Calculated properties

beta-silicon nitride, defect pair of a Si-on-N antisite defect and substitutional Mg on the Si site (Si_N–Mg_Si), charge -1, on the N site with 3 Si at 1.73 Å
functional: r2SCAN
Bader charge of Si (mean over 2 atoms 3.1 Å from the defect's centre, the lower in value of 2 sorts there): 1.79 e
Bader charge of Si (mean over 2 atoms 3.1 Å from the defect's centre, the higher in value of 2 sorts there): 3.09 e
Bader charge of Si (mean over 2 atoms 3.2 Å from the defect's centre): 3.08 e
Bader charge of Si (one atom 3.3 Å from the defect's centre): 3.08 e
Bader charge of N (one atom 3.4 Å from the defect's centre): -2.34 e
Bader charge of N (one atom 3.7 Å from the defect's centre): -2.32 e

wurtzite Al₀.₆₇Sc₀.₃₃N(0001) thin-film capacitor with its top and bottom Mo(110) electrodes shorted together, 8 cation planes thick, ordered alloy with zigzag chains of the rarer cation, bcc Mo strained to fit the film, abrupt single-domain model, with 1/3 H added for each outermost cation at its top interface, polarized toward the top interface
functional: PBEsol on r2SCAN+rVV10 geometries
remark: not checked against measurements
out-of-plane electric field in the film (negative if it opposes the polarization): 1.7 MV/cm